Computed values

[DD-r2SCAN] alpha-Al2O3 (R-3c), Ga on Al's site next to a vacancy of O, in its lowest form at each charge (remark: not checked against measurements): E(0/-1) - E_VBM = 8.48 eV, pressure coefficient of ε(0/-1) − E_V = 29 meV/GPa, rate of change with pressure of E_C − E_T for the (0/-1) level = 21 meV/GPa